Computed values

Crystal; Symmetry; System; Functional; Surface energy [J/m²]
TaMoCo2; #47; (110) surface, film thickness 6.5 Å; PBEsol; 2.81